Calculated properties

Sc2Ti (C2/m)
functional: DFT (r2SCAN)
volume: 22.4 Å³ per atom

C15H14N2OS2 (P-1)
functional: r²SCAN+rVV10
volume: 10.2 Å³ per atom

KBiGa2I6 (R3)
functional: r²SCAN+rVV10
volume: 41.5 Å³ per atom

Ca6CuSb2 (P-62m)
functional: r²SCAN+rVV10
volume: 30.0 Å³ per atom